Simulation summary

Sr<sub>2</sub>LuAsO<sub>6</sub> (C2/m) was studied in GGA-PBEsol, where its calculated E<sub>g</sub> equals 3.57 eV.

Co<sub>4</sub>Rh (I4/m) (at 16 gigapascals) was studied in r2SCAN meta-GGA, where its calculated E<sub>g</sub> equals 0.00 eV.

MgHfPtZn (P4<sub>2</sub>/mmc) ((001) plane strained biaxially by +2.4%) was studied in LDA (VWN), where its N(E) within ~0.2 eV of E<sub>F</sub> equals 0.454 states/eV per atom.

Within r2SCAN meta-GGA, BaTiV2O8 (P-3m1) is found to have a calculated minimum direct band gap of 2.658 eV.

Within GGA-PBEsol, ZnSc<sub>4</sub>As<sub>4</sub>S (R3m) ([11-20] axis strained uniaxially by -1.5%) (remark: doubtful) is found to have a m<sub>e</sub>* of 2.83 m0.

Within r2SCAN+D3(BJ), C8H6N2O2Te4 (P-1) is found to have a heat of formation of 0.00 eV per atom.

Within SevenNet-0 (machine-learned potential), CsNaTa<sub>2</sub>O<sub>6</sub> (Amm2) is found to have a heat of formation of -2.55 eV per atom.

Within r2SCAN meta-GGA, InScN<sub>2</sub> (P-3m1) (P-3m1 configuration, 25% heteroatomic pairs) is found to have an energy difference ΔE with respect to the P-3m1 arrangement having 50% dissimilar-atom pairs of -8.031 meV per atom.

Li<sub>10</sub>SiP<sub>2</sub>Se<sub>12</sub> (P4<sub>2</sub>mc) ([100] axis strained uniaxially by -1%) was studied in r2SCAN meta-GGA, where its elastic strain energy equals 0.189 meV per atom and its σ<sub>uniaxial</sub> (tensile > 0) equals -0.266 GPa.

Within r2SCAN meta-GGA, Na2LiSbSe4 (I-4) is found to have a calculated minimum direct band gap of 1.859 eV.

Sn<sub>3</sub>Mn<sub>3</sub>Se<sub>2</sub>Te<sub>4</sub> (P3m1) was studied in HSE06 hybrid DFT (remark: doubtful: it includes the strain energy of another functional's geometry), where its heat of formation equals -0.37 eV per atom.

WMo<sub>2</sub>Se<sub>6</sub> (P-6m2) ((0001) plane strained biaxially by +3%) was studied in DD-r2SCANH, where its calculated minimum direct band gap equals 1.551 eV.

Within r2SCAN+rVV10, Sr<sub>2</sub>CoGe (R3m) ([0001] axis strained uniaxially by +2%) is found to have a volume per atom of 30.8 Å^3/atom.

Within GGA-PBEsol, Zn<sub>3</sub>BeN<sub>2</sub>O (P4/mmm) is found to have a volume per atom of 10.0 Å^3/atom.

Within PET-OMat-S+D3(BJ) (machine-learned potential), In<sub>2</sub>Ga<sub>5</sub>P<sub>7</sub> (R3m) is found to have a volume per atom of 21.7 Å^3/atom.

Within MACE-MPA-0 (machine-learned potential), BaAl2TiO6 (R3) (R3 order with 67% unlike pairs) is found to have a bulk modulus B of 103 GPa.

Within DFT-LDA, SnPtS<sub>4</sub> (P-4m2) ([001] axis strained uniaxially by +1%) is found to have a calculated E<sub>g</sub> of 1.26 eV.

Within MS2, Nb<sub>3</sub>VC<sub>3</sub> (R3m) is found to have a N(E) within ~0.2 eV of E<sub>F</sub> of 0.467 states/eV per atom.

Within GGA-PBEsol, TlNa<sub>2</sub>Bi (Pmmn) is found to have a volume per atom of 27.5 Å^3/atom.

C<sub>4</sub>H<sub>4</sub>FN<sub>3</sub>O (P2<sub>1</sub>/c) (at 6 gigapascals) was studied in HSE06+D3, where its calculated minimum direct band gap equals 4.350 eV.

Ca<sub>2</sub>CdPt<sub>4</sub>Ge<sub>3</sub> (P-4m2) was studied in MACE-MPA-0 (machine-learned potential), where its volume per atom equals 19.8 Å^3/atom.

BaCuZn<sub>2</sub> (Cmcm) was studied in MACE-MPA-0 (machine-learned potential), where its heat of formation equals -0.17 eV per atom.

Pt<sub>3</sub>Cu<sub>4</sub> (R3m) (at 3 gigapascals) was studied in TPSS, where its N(E) within ~0.2 eV of E<sub>F</sub> equals 0.485 states/eV per atom.

HfWO<sub>4</sub> (P-42<sub>1</sub>m) was studied in GGA-PBEsol, where its heat of formation equals -2.60 eV per atom.